Task: estimate the PET-OMAD-S (machine-learned potential) result for Pt2Cu3Ag3 intermetallic (Fmmm) (remark: doubtful: the cell and its end members may not have kept one structure).
Answer: energy relative to the composition-weighted average of PtCu3 and PtAg3 in their Pm-3m forms 67.71 meV/atom